crystal & space group & case & theory & result \\
\hline
titanium zirconium vanadium telluride TiZrVTe$_6$ & Cm & +1.6% equibiaxial strain in (001) & rVV10 & total magnetic moment per atom 0.2 μ_B/atom \\
C$_{16}$H$_{12}$N$_8$O$_2$ & P$\bar{1}$ & - & rVV10 & volume 10 Å3/atom \\
ordered Ca$_4$Mg$_{2.5}$Zn$_{0.5}$ & Cmmm & at 2 GPa & r2SCAN & largest Zn–ligand distance in the first coordination shell 3.221 Å; volume change -6.865 % \\
K$_2$TeCl$_4$I$_2$ & I4/m & - & sX-LDA & calculated E$_g$ (direct) 2.554 eV \\